Computed values

Task: estimate the rev-vdW-DF2 result for the band of the symmetric C-H stretch of CH3 bonded to C (one mode per cell) at the reacting site after the step O-H* + Si(nPr)Cl3 → O-Si(nPr)Cl2* + HCl on hydroxylated (0001) surface of α-Al2O3 at a bridging OH coverage of 15.3 nm⁻² (simulation cell of 1.4 nm²) (remark: such values missed their lab check in r2SCAN+rVV10; the product may have lower forms).
Answer: vibrational frequency in the harmonic approximation 2915 cm-1

Q: What does r²SCAN + T-matrix give for the point defect O_Sb in cubic aluminium antimonide (F-43m, no. 216) (net charge -1, off-centre O in the optimised geometry) (remark: not checked against measurements; the defect's scattering is probably a little low; a charged defect's resonance can depend on the cell's size)?
A: The minimum resonant phonon-scattering frequency, sharp or broad, from the phase shifts δ(ω) is 3.1 THz.

Task: estimate the LAK ΔSCF on r²SCAN geometries result for an In atom (neighbours O at 2.15, 2.19, 2.19, 2.24 and 2.38 Å; H at 1.85 Å; nearest metal Ga at 3.10 Å; 1.85 Å from the defect) at an O vacancy holding one H (charge -1; as H on metal; the missing O was bonded to 1 In and 2 Zn; nearest metals Zn at 1.6 Å, Zn at 1.8 Å, In at 1.8 Å, Zn at 2.8 Å and In at 2.9 Å) in In-Ga-Zn oxide (amorphous, 1:1:4 metal atomic ratio) (remark: not checked against measurements; a learned potential made the glass; metals trap two of the electrons, and in HSE06 such forms are almost never as stable as charge +1; without the cell's charged background, about 0.2 eV higher per unit of positive charge).
Answer: In 3d chemical shift in binding energy, referenced to the average of all In sites in the defect-free film -0.13 eV

Task: estimate the HSE06 on r²SCAN geometries result for an O atom (bonded to 2 In and 2 Zn; 3.10 Å from the defect) at an O vacancy holding one H (charge +1; as H on metal; the missing O was bonded to 2 In and 1 Zn; nearest metals Zn at 1.9 Å, In at 2.2 Å, In at 2.6 Å, Zn at 2.7 Å and In at 3.3 Å) in a-InZnO (In:Zn = 5:1) (remark: such values missed their lab check; a learned potential made the glass; includes a lasting rearrangement of the glass).
Answer: C_Q(¹⁷O) -3.83 MHz